Computed values

crystal, case, functional, remark, result
B at the coincidence interface of Ru(0001) with Ti-terminated TiN(111), "one solute atom per 1.01 nm², matched at 16:13 surface cells, rotated by 13.9°, TiN strained by 0.3% and 0.3%", r²SCAN, "not checked against measurements; an idealized interface, with no sites tried inside the TiN; the conductor would break within itself first", free-surface segregation energy from an interstitial site in bulk Ru (negative if bound) (solute on the Ru fracture surface) -1.23 eV
H at the coincidence interface of Ru(0001) with two sheets of graphene, "a single solute atom per 0.82 nm², 13:16 in-plane cell ratio, misoriented by 13.9°, graphene strained -1%/-1%", r2SCAN+rVV10, "not checked against measurements; an idealized interface, with no sites tried inside the graphene", free-surface segregation energy from an interstitial site in bulk Ru (negative if bound) (solute on the graphene fracture surface) 1.23 eV
N at the (20-21)[1-210] symmetric tilt grain boundary in hcp Ru, one solute atom per 0.72 nm², r²SCAN, not checked against measurements; the host has moments that may be an artifact, free-surface segregation energy from an interstitial site in bulk Ru (negative if bound) (solute left where the cleavage finds it) -2.80 eV
H impurity at the Ru(0001)/Ti(0001) CSL interface, "1 solute per 1.01 nm², 16:13 surface unit cell match, twist angle 13.9°, Ti strain 2.2% and 2.2%", r²SCAN, "not checked against measurements; an idealized interface, with no sites tried inside the Ti; the conductor would break within itself first", free-surface segregation energy from an interstitial site in bulk Ru (negative if bound) (solute on the Ti fracture surface) -1.47 eV